DFT results

GGA-PBEsol run on α-magnesium dihydride finished: C44 = 36.66 GPa, highest phonon frequency at q = 0 for the cell used in the calculation = 1485 cm^-1, polycrystalline Poisson's ratio ν (Hill average) = 0.240, polycrystalline longitudinal elastic wave velocity vl = 8.114 km/s, isotropic aggregate VS = 4.745 km/s, Debye temperature ΘD from the average sound velocity = 727.0 K
PET-OMAD-S (machine-learned potential) run on LiTlSe2 in I-42d finished: C44 = 17.17 GPa, polycrystalline Poisson's ratio ν (Hill average) = 0.324, polycrystalline longitudinal elastic wave velocity vl = 2.833 km/s, isotropic aggregate VS = 1.447 km/s, Debye temperature ΘD from the average sound velocity = 161.4 K
PET-OMAD-S (machine-learned potential) run on CaGaSnH in P3m1 finished: C44 = 27.36 GPa, polycrystalline Poisson's ratio ν (Hill average) = 0.265, polycrystalline longitudinal elastic wave velocity vl = 4.019 km/s, isotropic aggregate VS = 2.274 km/s, Debye temperature ΘD from the average sound velocity = 279.9 K
PET-OMAD-S (machine-learned potential) run on TaN in P63/mmc finished: C44 = 216.3 GPa, polycrystalline Poisson's ratio ν (Hill average) = 0.253, polycrystalline longitudinal elastic wave velocity vl = 6.069 km/s, isotropic aggregate VS = 3.489 km/s, Debye temperature ΘD from the average sound velocity = 527.9 K
GGA-PBEsol run on LiPdIn2 in Fm-3m, No. 225 finished: C44 = 59.00 GPa, polycrystalline Poisson's ratio ν (Hill average) = 0.327, polycrystalline longitudinal elastic wave velocity vl = 3.908 km/s, isotropic aggregate VS = 1.979 km/s, Debye temperature ΘD from the average sound velocity = 255.5 K
PET-MAD-S 1.6 (machine-learned potential) run on TiNb2CN2 in I4/mmm, No. 139 finished: C44 = 100.1 GPa, polycrystalline Poisson's ratio ν (Hill average) = 0.279, polycrystalline longitudinal elastic wave velocity vl = 7.641 km/s, isotropic aggregate VS = 4.232 km/s, Debye temperature ΘD from the average sound velocity = 637.3 K
PET-OMat-S+D3(BJ) (machine-learned potential) run on LiBGeSe4 in I-4, No. 82 finished: C44 = 26.49 GPa, polycrystalline Poisson's ratio ν (Hill average) = 0.301, polycrystalline longitudinal elastic wave velocity vl = 3.618 km/s, isotropic aggregate VS = 1.930 km/s, Debye temperature ΘD from the average sound velocity = 229.3 K
SevenNet-0 (machine-learned potential) run on AgCuSn2 in P-3m1, No. 164 finished: C44 = 16.97 GPa, polycrystalline Poisson's ratio ν (Hill average) = 0.417, polycrystalline longitudinal elastic wave velocity vl = 3.155 km/s, isotropic aggregate VS = 1.190 km/s, Debye temperature ΘD from the average sound velocity = 144.3 K